formula & space group & theory & incompressibility [GPa] \\
\hline
SnReF6 & R-3 & SevenNet-l3i5 (machine-learned potential) & 7 \\
YTiZrIr2 & I-4m2 & DFT-HSE06 & 151 \\
Pd$_{3}$Rh & Pmmn, #59 & MACE-MPA-0 (machine-learned potential) & 158 \\
Al$_{6}$AsN$_{5}$ & P31m, #157 & DFT-r2SCAN & 174 \\